DFT results

crystal  space group  system  functional  remark  result
In-Ga-O in the amorphous phase (In:Ga at. ratio 3:1)  -  O atom (neighbours In at 1.99 Å (which has 4 O), In at 2.08 Å (6 O), In at 2.11 Å (4 O); 3.26 Å from the defect) at an O vacancy with one H 3.2 Å away (charge -1; as H on metal; the missing O was bonded to 4 In; the metals nearest to the vacant site are In at 1.8 Å, In at 1.8 Å, In at 2.4 Å, In at 3.8 Å and In at 3.8 Å)  LAK ΔSCF on r²SCAN geometries  not checked against measurements; a learned potential made the glass; metals trap two of the electrons, and in HSE06 such forms are almost never as stable as charge +1; without the cell's charged background, about 0.2 eV higher per unit of positive charge  XPS chemical shift ΔE$_{b}$ of the O 1s level relative to its mean in the defect-free film -0.82 eV
monoclinic HfO2(010) between W(110) electrodes with 5.6 more O per nm²  -  O atom (bonded to 2 W at 2.04 to 2.11 Å and 1 Hf at 2.05 Å; 3.6 Å from the defect's centre; 1.6 Å into the monoclinic HfO2(010) from the electrode's outer plane) at H on O's site (1.8 Å into the monoclinic HfO2(010) from the electrode's outer plane) in a stack  r²SCAN ΔSCF  atoms' shifts narrowly missed their lab check; one small model of the interface; includes a wider rearrangement of the stack; the shift's zero is unsure by a few tenths of an eV  BE(O 1s) − mean BE(O 1s in defect-free monoclinic HfO$_{2}$(010), 3–5.5 Å from the metal) -0.75 eV
(0001) Al$_{0.25}$Ga$_{0.75}$N capped with Al$_{2}$O$_{3}$  -  O atom (bonded to 3 Al at 1.83 to 2.03 Å; 1.4 Å from the defect's centre; 2.4 Å into the amorphous Al2O3 from the interface at the N face (000-1) of Al0.25Ga0.75N) at an O vacancy (charge +2; 1.7 Å into the amorphous Al2O3 from the interface at the N face (000-1) of Al0.25Ga0.75N) in a stack  HSE06 ΔSCF  atoms' shifts narrowly missed their lab check; one small model of the interface; the glass has partly ordered; includes a wider rearrangement of the stack  O 1s core-level shift with respect to the mean binding energy in the interior of a-Al$_{2}$O$_{3}$ without the defect 1.30 eV
a-HfO$_{2}$/a-Al$_{2}$O$_{3}$ stack  -  O atom (bonded to 4 Hf at 2.06 to 2.51 Å; 2.6 Å from the defect's centre; 4.3 Å into the amorphous HfO2 from the interface) at an O vacancy (charge -2; spin moment 2 μB; 5.1 Å into the amorphous HfO2 from the interface) in a stack  PBEsol ΔSCF on HSE06 geometries  atoms' shifts narrowly missed their lab check; one small model of the interface; the mean of any spin-split line; includes a wider rearrangement of the stack  O 1s binding energy shift with respect to the same atom without the defect -0.26 eV
amorphous In-Ga-Zn-O (In:Ga:Zn = 3:1:1)  -  O atom (neighbours Ga at 1.84 Å (which has 4 O), Ga at 1.86 Å (4 O), In at 2.13 Å (5 O); 2.41 Å from the defect) at an O vacancy (charge +2; the missing O was bonded to 2 In and 1 Ga; nearest metals Ga at 2.1 Å, In at 2.2 Å, In at 2.3 Å, In at 3.1 Å and Zn at 3.4 Å)  HSE06 ΔSCF on r²SCAN geometries  not checked against measurements; a learned potential made the glass; without the cell's charged background, about 0.2 eV higher per unit of positive charge  XPS chemical shift ΔE$_{b}$ of the O 1s level relative to its mean in the defect-free film 0.65 eV
In-Zn-O in the amorphous phase (In:Zn at. ratio 1:1)  -  O atom (neighbours In at 2.14 Å (which has 5 O), In at 2.15 Å (4 O), In at 2.16 Å (4 O); 1.53 Å from the defect) at an O vacancy (charge +2; the missing O was bonded to 4 In; nearest metals In at 1.7 Å, In at 2.5 Å, In at 2.7 Å, In at 2.7 Å and Zn at 3.5 Å)  LAK ΔSCF on r²SCAN geometries  not checked against measurements; a learned potential made the glass; the structure isn't a minimum in HSE06; without the cell's charged background, about 0.2 eV higher per unit of positive charge  XPS chemical shift ΔE$_{b}$ of the O 1s level relative to its mean in the defect-free film 0.59 eV
monoclinic ZrO$_{2}$  -  tellurium-on-oxygen substitution, charge +2, on the O site with 3 Zr at 2.05 to 2.16 Å, atom: O with 3 Zr at 2.14 to 2.30 Å and 1 Te at 2.20 Å, 2.2 Å from the defect  r²SCAN ΔSCF  such values missed their lab check  O 1s core-level shift relative to the same site in the perfect crystal 0.72 eV; O 1s core-level shift with respect to the site-averaged pristine bulk value 0.49 eV; initial-state O 1s binding-energy shift with respect to the corresponding site in the pristine crystal 1.16 eV; core-hole screening component of the oxygen 1s XPS chemical shift vs. the same crystallographic site in the defect-free crystal -0.44 eV
Si4O5N2 on Si(001)  -  O atom (bonded to 2 Si at 1.62 to 1.68 Å with an angle of 129°; 2.1 Å from the defect's centre; 5.3 Å into the amorphous Si4O5N2 from the other interface) at a Si dangling bond (backed by two N and one O) with added Cl (charge 0; 4.2 Å into the amorphous Si4O5N2 from the interface) in a stack  HSE06 ΔSCF  atoms' shifts narrowly missed their lab check; one small model of the interface  O 1s core-level shift with respect to the mean binding energy in the interior of a-Si$_{4}$O$_{5}$N$_{2}$ without the defect 0.52 eV
bare rutile TiO2(110)  -  O atom (in ClMoO2; bonded to Mo, and to Ti of the surface) of reacted MoO2Cl2 (split into ClMoO2 (on O and Ti) and Cl (on Ti)), coverage 0.87 per nm²  r²SCAN ΔSCF on r²SCAN+rVV10 geometries  not checked against measurements; other products may be lower  O 1s core-level shift (CLS) from the line of O bound to Mo in gas-phase MoO$_{2}$Cl$_{2}$ -1.46 eV; initial-state contribution to the oxygen 1s chemical shift from oxygen bonded to molybdenum in MoO$_{2}$Cl$_{2}$ vapour 0.06 eV; final-state effect on the O 1s core-electron binding energy shift from O bonded to Mo in gaseous MoO$_{2}$Cl$_{2}$ -1.52 eV
monoclinic HfO$_{2}$  P2$_{1}$/c  zirconium-on-hafnium substitution complexed with a barium-on-hafnium substitution, charge -2, atom: O with 1 Zr at 1.93 Å, 1 Hf at 2.05 Å and 1 Ba at 2.40 Å, 1.9 Å from the defect  HSE06 ΔSCF on r²SCAN geometries  such values missed their lab check  O 1s core-level shift relative to the same site in the perfect crystal -1.07 eV; O 1s core-level shift with respect to the site-averaged pristine bulk value -1.33 eV
In-Zn-O in the amorphous phase (In:Zn at. ratio 5:1)  -  O atom (neighbours In at 2.14 Å (which has 6 O), In at 2.14 Å (5 O), Zn at 2.15 Å (5 O), In at 2.25 Å (6 O)), defect-free quenched configuration #6  HSE06 ΔSCF on r²SCAN geometries  not checked against measurements; a learned potential made the glass  XPS chemical shift ΔE$_{b}$ of the O 1s level relative to its mean in the defect-free film 0.01 eV
HfO2 on Si(001)  -  O atom (bonded to 2 Hf at 1.97 Å with an angle of 148°; 1.0 Å from the defect's centre; 2.6 Å into the amorphous HfO2 from the interface) at an O vacancy (charge +2; 2.7 Å into the amorphous HfO2 from the interface) in a stack  HSE06 ΔSCF  atoms' shifts narrowly missed their lab check; one small model of the interface; includes a wider rearrangement of the stack; atoms move off their sites  O 1s core-level shift with respect to the mean binding energy in the interior of a-HfO$_{2}$ without the defect -0.15 eV
amorphous HfO2 on amorphous In2O3  -  O atom (bonded to 3 In at 2.03 to 2.16 Å; 3.0 Å from the defect's centre; 4.2 Å into the amorphous In2O3 from the interface) at an O vacancy (charge 0; 1.3 Å into the amorphous In2O3 from the interface) in a stack  r²SCAN ΔSCF on HSE06 geometries  atoms' shifts narrowly missed their lab check; one small model of the interface  O 1s core-level shift with respect to the mean binding energy in the interior of a-In$_{2}$O$_{3}$ without the defect -0.78 eV
In-Ga-O in the amorphous phase (In:Ga at. ratio 1:2)  -  O atom (neighbours Ga at 1.79 Å (which has 4 O), Ga at 1.83 Å (4 O), In at 2.08 Å (5 O)), defect-free quenched configuration #7  HSE06 ΔSCF on r²SCAN geometries  not checked against measurements; a learned potential made the glass  XPS chemical shift ΔE$_{b}$ of the O 1s level relative to its mean in the defect-free film 0.70 eV
argutite (GeO$_{2}$)  -  antimony-on-germanium substitution complexed with an aluminum-on-germanium substitution, charge 0, atom: O with 1 Ge at 1.89 Å, 1 Al at 1.90 Å and 1 Sb at 1.93 Å, 1.9 Å from the defect  PBEsol ΔSCF on r²SCAN geometries  such values missed their lab check  O 1s core-level shift relative to the perfect crystal -0.01 eV
amorphous Al2O3 on amorphous InGaZnO4  -  O atom (bonded to 2 Al at 1.77 to 1.79 Å and 1 In at 2.01 Å; bonded to the added In; 0.7 Å into the amorphous Al2O3 from the interface) at In on Al's site (charge 0; 1.4 Å into the amorphous Al2O3 from the interface) in a stack  r²SCAN ΔSCF on HSE06 geometries  atoms' shifts narrowly missed their lab check; one small model of the interface; includes a wider rearrangement of the stack; atoms move off their sites  O 1s core-level shift with respect to the mean binding energy in the interior of a-Al$_{2}$O$_{3}$ without the defect 0.04 eV